At the HSE06 level, the Mg_Hf–H_i complex in monoclinic hafnium oxide (total magnetic moment 0 μB for q = +1 and 1 μB for q = 0) (remark: one charge is never the lowest (negative U); from an extrapolated curve; such values missed their lab check) shows a relaxation energy in charge state +1, from the equilibrium geometry of charge state 0 of 3.11 eV and a relaxation energy in charge state 0, from the equilibrium geometry of charge state +1 of 4.29 eV. At the HISS level, Tc on Al's site in α-Al2O3 (R-3c) (net spin 1 μB at charge -1 and 0 μB at charge -2) (remark: a lower electronic state was found; such values missed their lab check) shows a relaxation energy in charge state -1, from the equilibrium geometry of charge state -2 of 1.32 eV, a dimensionless Huang–Rhys coupling constant S for the defect relaxing in charge state -1 from its charge -2 geometry of 19, an effective vibrational energy ħΩ of the charge -1 state along the -1/-2 configuration coordinate of 60 meV, a relaxation energy in charge state -2, from the equilibrium geometry of charge state -1 of 1.24 eV, a dimensionless Huang–Rhys coupling constant S for the defect relaxing in charge state -2 from its charge -1 geometry of 18 and an effective vibrational energy ħΩ of the charge -2 state along the -1/-2 configuration coordinate of 58 meV. According to r2SCAN, vanadium at the Zr position in baddeleyite (zirconia) (total magnetic moment 2 μB for q = -1 and 3 μB for q = -2) (remark: such values missed their lab check) has a relaxation energy in charge state -1, from the equilibrium geometry of charge state -2 of 0.91 eV, a dimensionless Huang–Rhys coupling constant S for the defect relaxing in charge state -1 from its charge -2 geometry of 21, an effective vibrational energy ħΩ of the charge -1 state along the -1/-2 configuration coordinate of 37 meV and an effective vibrational energy ħΩ of the charge -2 state along the -1/-2 configuration coordinate of 33 meV. According to DD-r2SCAN, vanadium at the Si position adjacent to an interstitial H atom in 4H-silicon carbide (P6_3mc, hexagonal) (at a hexagonal (h) Si lattice site, total spin moment 2 μB in the 0 charge state and 1 μB in the -1 charge state, a metastable rather than ground state in the 0 charge state) (remark: a lower electronic state was found; such values missed their lab check) has a relaxation energy in charge state 0, from the equilibrium geometry of charge state -1 of 1.73 eV and a relaxation energy in charge state -1, from the equilibrium geometry of charge state 0 of 1.49 eV. According to HSE06, the C_N–V_Al complex in w-aluminum nitride (spin magnetic moments of 0 and 1 μB in charge states 0 and -1, respectively, metastable in charge state -1) (remark: it has rearranged away from the named sites; one charge is never the lowest (negative U); the same atoms are lower as another defect; such values missed their lab check) has a relaxation energy in charge state 0, from the equilibrium geometry of charge state -1 of 0.94 eV, a dimensionless Huang–Rhys coupling constant S for the defect relaxing in charge state 0 from its charge -1 geometry of 12, an effective vibrational energy ħΩ of the charge 0 state along the 0/-1 configuration coordinate of 73 meV, a relaxation energy in charge state -1, from the equilibrium geometry of charge state 0 of 0.89 eV, a dimensionless Huang–Rhys coupling constant S for the defect relaxing in charge state -1 from its charge 0 geometry of 12 and an effective vibrational energy ħΩ of the charge -1 state along the 0/-1 configuration coordinate of 70 meV. According to HISS, the Pt_Si–Si_i complex in diamond cubic silicon (Fd-3m, cubic) (total magnetic moment 1 μB for q = +1 and 0 μB for q = 0) (remark: it has rearranged away from the named sites; such values missed their lab check) has a relaxation energy in charge state +1, from the equilibrium geometry of charge state 0 of 0.14 eV, a dimensionless Huang–Rhys coupling constant S for the defect relaxing in charge state +1 from its charge 0 geometry of 7.8, an effective vibrational energy ħΩ of the charge +1 state along the +1/0 configuration coordinate of 18 meV, a relaxation energy in charge state 0, from the equilibrium geometry of charge state +1 of 0.17 eV, a dimensionless Huang–Rhys coupling constant S for the defect relaxing in charge state 0 from its charge +1 geometry of 9.5 and an effective vibrational energy ħΩ of the charge 0 state along the +1/0 configuration coordinate of 18 meV.